DFT results

| Formula | System | Method | m(Si) within the atomic spheres at t = 6.46 fs [μB] | m(Si) within the atomic spheres at t = 13.54 fs [μB] | m(Si) within the atomic spheres at t = 20.03 fs [μB] | m(Si) within the atomic spheres at t = 28.39 fs [μB] | m(Si) within the atomic spheres at t = 37.37 fs [μB] | m(Si) within the atomic spheres at t = 47.3 fs [μB] |
|---|---|---|---|---|---|---|---|---|
| bare silicon (100) with p(2×2) dimer buckling | recoil ejection of Si from the surface, kick along the outward normal to the Si atom, which has 4 Si-Si bonds to the surface and lies 1.46 Å below the highest atom, 1.18 nm² cell at 0 K, one trajectory after a recoil of 10.49 eV | r2SCAN molecular dynamics | 0.00 | 0.00 | 0.00 | 0.11 | 0.02 | 0.06 |